Calculated properties

Pd2Ag7 [P-31m, #162] / EAM (force field) / G_Hill: 34.82 GPa / VRH Young's modulus: 94.49 GPa / elastic constant C11: 170.4 GPa / elastic constant C12: 87.55 GPa / elastic constant C13: 73.87 GPa / elastic constant C33: 178.2 GPa
Al3As2Sb(10-10) surface [P6_3mc, #186], film thickness 3.6 Å / DFT (PBEsol) / electron affinity (EA): 3.38 eV
MgHg4SeTe4(100) surface [Imm2, #44], film thickness 6.8 Å / r2SCAN meta-GGA / surface energy: 0.21 J m⁻²
TaCo6Al5(010) surface [Cmmm, #65], film thickness 12.2 Å / DFT (PBEsol) / workfunction: 4.97 eV
Ba2MgS2I2(100) surface [I4/mmm, #139], film thickness 9.9 Å / r2SCAN meta-GGA / surface energy: 0.43 J m⁻²
KAgSe [P4/nmm], neutral Ag vacancy, 24-atom cell, from the pure elements / DFT (PBEsol) / energy of formation: 0.54 eV
Na2AgCl3 [C2/m, #12], zinc dopant on a silver site, on 1 of 5 sublattice sites / evGW0@r2SCAN / calculated widest DOS gap near the Fermi level EF: 2.151 eV / calculated energy gap between occupied and unoccupied states: 2.101 eV
MoRh3Zn2 [P4/mmm, #123] / r2SCAN meta-GGA / a-axis lattice constant: 2.846 Å / c lattice constant: 10.15 Å / theoretical density: 10.81 g/cm^3 / nearest-neighbor distance averaged over all atoms: 2.610 Å / min. internuclear distance: 2.575 Å
CaWO4 [I41/a], (101) surface, 4.7 Å film / vdW-DF-C09 / electron affinity (EA): 1.90 eV
Mo3Ir [Pm-3n], Pb substituting for Ir, 25% Pb / DFT (PBEsol) / electronic density of states near the Fermi level (within about 0.4 eV): 0.893 states/eV per atom
kesterite Cu2ZnSnSe4 [I-4], Re substituting for Cu (site 1 of 2), 1 in 10 / SOGGA (remark: doubtful: it includes the strain energy of another functional's geometry) / substitutional energy: 3.32 eV
GaAl3PSb3(11-20) surface [R3m, #160], film thickness 6.4 Å / DFT-LDA / IP: 5.22 eV
RuPt [P4/nmm, #129] / HSE06 hybrid DFT / electronic density of states near the Fermi level (within about 0.2 eV): 0.639 states/eV per atom / Fermi velocity averaged over the Fermi surface: 6.995 10⁵ m/s
InAlAsSb [R3m, #160] / HSE06 hybrid DFT / average volume per atom: 28.8 Å^3/atom
Ba2In5Ga3 [P-4m2, #115] / TM (remark: doubtful: it includes the strain energy of another functional's geometry) / E_f: -0.41 eV/atom
Ti2Ge(10-10) surface [P-62m, #189], film thickness 17.9 Å / DFT (PBEsol) / calculated VBM–CBM gap: 0.00 eV